First-principles data

HSE06 gives a nearest-neighbor Be_{Ga}–V_{O} pair in β-Ga2O3 [C2/m] (charge 0, spin 1/2, on the Ga site with 4 O at a mean 1.84 Å and the O site with 3 Ga at a mean 1.91 Å, about Cs symmetry, nucleus: Ga with 6 O at 1.93 to 2.12 Å, 3.08 Å from the atom with the most spin, mean of 2 alike) (remark: this charge is never the stable one; the isotropic part lacks core polarization) a smallest-magnitude principal value of the ⁶⁹Ga hyperfine tensor of 43.3 MHz, a gallium-69 hyperfine parameter along the principal axis of second-strongest coupling of 43.5 MHz and a largest-magnitude principal value of the ⁶⁹Ga hyperfine tensor of 45.5 MHz.

HSE06 gives a nearest-neighbor Ga_{As}–Te_{As} pair in ZB GaAs (charge 0, spin 1/2, about Cs symmetry, nucleus: Ga with 1 Ga at 2.39 Å, 2 As at 2.44 Å and 1 Te at 2.77 Å, 2.39 Å from the atom with the most spin) (remark: the isotropic part lacks core polarization) a smallest-magnitude principal value of the ⁶⁹Ga hyperfine tensor of 202 MHz, a gallium-69 hyperfine parameter along the principal axis of second-strongest coupling of 211 MHz and a largest-magnitude principal value of the ⁶⁹Ga hyperfine tensor of 247 MHz.

HSE06 gives the point defect Rh_{Ga} in wurtzite GaN (charge -1, spin 3/2, about C3v symmetry, nucleus: Ga with 4 N at 1.90 to 1.97 Å, 3.19 Å from the atom with the most spin, mean of 3 alike) (remark: the isotropic part lacks core polarization) a smallest-magnitude principal value of the ⁶⁹Ga hyperfine tensor of 2.18 MHz, a gallium-69 hyperfine parameter along the principal axis of second-strongest coupling of 3.70 MHz and a largest-magnitude principal value of the ⁶⁹Ga hyperfine tensor of 4.70 MHz.

HSE06 gives Cd on Ga's site next to Cd on Ga's site in zinc-blende GaP [F-43m] (charge -1, spin 1/2, about C2v symmetry, nucleus: Ga with 4 P at 2.30 to 2.37 Å, 2.3 Å from the atom with the most spin, mean of 2 alike) (remark: the isotropic part lacks core polarization) a smallest-magnitude principal value of the ⁶⁹Ga hyperfine tensor of -43.0 MHz, a gallium-69 hyperfine parameter along the principal axis of second-strongest coupling of -43.0 MHz and a largest-magnitude principal value of the ⁶⁹Ga hyperfine tensor of -46.5 MHz.